According to r2SCAN, a near-interfacial As vacancy in the HfO2/InAs(001) heterostructure (In-terminated substrate) (8.1 Å into the InAs from interface 1, the upper cation-terminated (001) face of InAs against HfO2, at a site bonded to 4 In, Fermi level at the VBM of InAs, against grey As) (remark: one site in one model; not checked against measurements) has a defect formation energy E_f for q = +3 of 2.73 eV, a defect formation energy E_f for q = +2 of 2.81 eV, a defect formation energy E_f for q = +1 of 2.37 eV, a defect formation energy E_f for q = 0 of 2.86 eV, a defect formation energy E_f for q = -1 of 3.22 eV and a defect formation energy E_f for q = -2 of 4.14 eV. According to RPBE//rev-vdW-DF2, atomic N on Rh(100) (remark: the same calculation in rev-vdW-DF2 missed its lab check) has a ΔEf [NH3(g)/H2(g) reference] of 0.68 eV. At the rev-vdW-DF2 level, SiH3SiHSiH3 adsorbed on a silicon-terminated CoSi2(111) slab precovered with 9.0 chlorine atoms per nm² (slab area 1.12 × 10⁻¹⁴ cm² per cell) (remark: this method missed its lab check on clean surfaces; the layer rearranges into a higher form than its reference, and a lower one may exist; may include a further rebuilding of the surface) shows a ΔEf [SiH4(g)/H2(g) reference] of 0.97 eV. According to optB88-vdW//rev-vdW-DF2, Ir(100) with adsorbed CCCH(O)O (remark: the same calculation in rev-vdW-DF2 missed its lab check) has a ΔE_form with CH4, H2O and H2 gases as the energy reference of 4.77 eV. At the HISS level, extra O atom at an interstitial site near the amorphous HfO2/amorphous InGa3Zn2O8 interface (0.1 Å into the amorphous HfO2 from interface 2, bonded to 1 In + 2 O at charge +2, bonded to 2 Ga + 1 In + 1 Zn at charge -2, Fermi level at the VBM of amorphous InGa3Zn2O8, against O2 molecules) (remark: one site in one model; the defect moves or rebonds away from this site; not checked against measurements) shows a defect formation energy E_f for q = 0 of 0.50 eV, a defect formation energy E_f for q = -1 of 4.05 eV and a defect formation energy E_f for q = -2 of 6.05 eV. According to rev-vdW-DF2, Si-terminated NiSi2(111) with 15.6 Si per nm² preadsorbed plus adsorbed atomic H (slab area 1.15 × 10⁻¹⁴ cm² per cell) (remark: this method missed its lab check on clean surfaces) has a formation energy w.r.t. H2 gas of -0.15 eV and an adsorption energy relative to that on the clean surface (positive = destabilized) of 0.14 eV. At the HISS level, O interstitial defect in the vicinity of the monoclinic HfO2(001)/a-SiO2 interface (0.1 Å into the monoclinic HfO2 from interface 1, bonded to 1 O at charge +2, bonded to 2 Si at charge -2, Fermi level at the VBM of monoclinic HfO2, against O2 molecules) (remark: one site in one model; includes a wider rearrangement of the stack; the defect moves or rebonds away from this site; not converged with the cell's size; its depth differs with its charge; not checked against measurements) shows a defect formation energy E_f for q = +2 of -3.96 eV. At the HISS level, hydrogen interstitial defect in amorphous In-Si-Zn oxide of metal composition In:Si:Zn = 3:1:2 (averaged over sites, EF = CBM, ½H2 reference) (remark: a learned potential made the glass; not checked against measurements) shows an E^f (q = +1) of -0.36 eV and an E_f (q = -1, hydride only at q = -1) of 0.52 eV.